Calculated properties

Within PET-OMat-S (machine-learned potential), Hg4CdSe2Te3 (Imm2, no. 44) (in the unit cell of Hg4ZnSe2Te3) (remark: without LO-TO splitting) is found to have a top zone-centre optical mode of 170 cm-1.